DFT results

formula & space group & functional & remark & result \\
\hline
Sc2OSe2 & C2/m & a fit to the RPA's screening (on r2SCAN's bands) & - & screening wavenumber 1.27 Å⁻¹ \\
Fm-3m Fe3Si(110) on Pnma GdGaO3(001) & - & r2SCAN+rVV10 & this method failed a lab check: work of separation & work per unit area to separate the interface into two free surfaces 1.62 J m-2 \\
BiGaO3(001) deposited on AlP(110) & - & r2SCAN+rVV10 & - & work per unit area to separate the interface into two free surfaces 1.53 J m-2; shortest distance across the interface 1.78 angstrom; dipole-induced potential shift at the interface -0.563 eV \\
RbPrSe2(0001)/BiI3(0001) heterostructure & - & r2SCAN+rVV10 with HSE06 band edges & 4f levels left out & valence band offset E_v(RbPrSe2) − E_v(BiI3) 2.67 eV; conduction band offset E_c(RbPrSe2) − E_c(BiI3) 3.18 eV \\
Cu2ZnSiS4(010) deposited on MgO(100) & - & r2SCAN+rVV10 & - & work per unit area to separate the interface into two free surfaces 0.337 J m-2; shortest distance across the interface 2.86 angstrom; dipole-induced potential shift at the interface -0.0741 eV \\
BiOCl bilayer & - & r2SCAN+rVV10 & this method failed a lab check: normal stiffness & out-of-plane interlayer force constant per unit area 73.2 GPa/nm \\
Al2O3(01−12) (corundum type) covered by CoAl(110) & - & r2SCAN+rVV10 & - & interfacial separation 1.96 angstrom \\
MoSi2(001) deposited on GeF2(011) & - & r2SCAN+rVV10 & - & shortest distance across the interface 1.61 angstrom; dipole-induced potential shift at the interface -0.614 eV \\
C2/m TiO(20-1) on Fm-3m Al(100), fit 2 & - & r2SCAN+rVV10 & - & work per unit area to separate the interface into two free surfaces 2.32 J m-2; shortest distance across the interface 2.50 angstrom; work function of TiO minus that of Al -1.32 eV \\
HfSe2 on HfS2 & - & r2SCAN+rVV10 & - & areal binding energy 13.8 meV/Å²; interlayer spacing 3.37 angstrom; interface dipole (ID) -0.00366 eV \\
FePt(001) deposited on Bi2TeO6(010) & - & r2SCAN+rVV10 & this method failed a lab check: work of separation & work per unit area to separate the interface into two free surfaces 2.81 J m-2 \\
film of ZrW2(111) on MnPS3(001) & - & r2SCAN+rVV10 with HSE06 band edges & this method failed a lab check: a barrier's change between two metals on one substrate & electron Schottky barrier 1.35 eV; hole Schottky barrier 1.63 eV \\
TiO2(101) (rutile type) covered by Sb(0001) & - & r2SCAN+rVV10 with HSE06 band edges & - & electron Schottky barrier 0.496 eV \\
Ba2Nb5O9(001) deposited on TiN(100) & - & r2SCAN+rVV10 & - & work per unit area to separate the interface into two free surfaces 2.70 J m-2; shortest distance across the interface 2.09 angstrom; work function of Ba2Nb5O9 minus that of TiN 0.463 eV \\
I4/mmm Mn2Au(001) on R-3m MgAl2Se4(0001), fit 2 & - & r2SCAN+rVV10 & this method failed a lab check: work of separation & work per unit area to separate the interface into two free surfaces 0.519 J m-2 \\
GaGeTe(0001) deposited on Tl2O(0001) & - & r2SCAN+rVV10 & - & work per unit area to separate the interface into two free surfaces 0.262 J m-2; shortest distance across the interface 3.96 angstrom; dipole-induced potential shift at the interface -0.0544 eV \\
Cmc21 SrBi2Ta2O9(100) on Fm-3m Mg2Ge(111) & - & r2SCAN+rVV10 with HSE06 band edges & - & valence band offset E_v(SrBi2Ta2O9) − E_v(Mg2Ge) -3.31 eV; conduction band offset E_c(SrBi2Ta2O9) − E_c(Mg2Ge) 0.00285 eV \\
film of Mo(110) on YScO3(100) & - & r2SCAN+rVV10 with HSE06 band edges & this method failed a lab check: a barrier's change between two metals on one substrate & electron Schottky barrier 1.93 eV; hole Schottky barrier 4.37 eV \\
LiOH(001) deposited on rhombohedral Al2O3(01-12) & - & r2SCAN+rVV10 & - & work per unit area to separate the interface into two free surfaces 1.68 J m-2; shortest distance across the interface 1.89 angstrom; dipole-induced potential shift at the interface -3.37 eV \\
junction between In0.1875Al0.125Ga0.6875As and Al0.5Ga0.5As0.9375Sb0.0625 (substrate: GaAs(001)) & - & HSE06 + spin-orbit coupling & - & conduction band offset E_c(Al0.5Ga0.5As0.9375Sb0.0625) − E_c(In0.1875Al0.125Ga0.6875As) 0.408 eV; valence band offset E_v(In0.1875Al0.125Ga0.6875As) − E_v(Al0.5Ga0.5As0.9375Sb0.0625) 0.156 eV; calculated bandgap of In0.1875Al0.125Ga0.6875As 1.23 eV; calculated bandgap of Al0.5Ga0.5As0.9375Sb0.0625 1.79 eV \\
Fm-3m Cu(100) on I-4 ZnIn2Se4(100) & - & r2SCAN+rVV10 & - & shortest distance across the interface 2.34 angstrom; dipole-induced potential shift at the interface -0.919 eV \\
YOI on PbI2 & - & HSE06 with r2SCAN's spin-orbit shift & - & calculated bandgap of PbI2 2.54 eV; calculated bandgap of YOI 4.44 eV \\
YCuO2(11-22) deposited on InAs(100) & - & r2SCAN+rVV10 & - & work per unit area to separate the interface into two free surfaces 0.947 J m-2; shortest distance across the interface 2.15 angstrom; dipole-induced potential shift at the interface -0.766 eV \\
LaPd3(100) deposited on AuI(001) & - & r2SCAN+rVV10 & - & shortest distance across the interface 2.86 angstrom; dipole-induced potential shift at the interface 0.489 eV \\